Compound; Case; Functional; C_Q(¹⁷O) [MHz]; Atomic spin population (Voronoi partitioning) [electrons]
low quartz (SiO2); N_O–Mg_Si complex, charge +2, spin 1/2, about C1 symmetry, nucleus: O with 1 N at 1.47 Å, 1 Si at 1.70 Å and 1 Mg at 2.00 Å, 1.47 Å from the atom with the most spin; r2SCAN on HSE06 geometries; -10.3; 0.057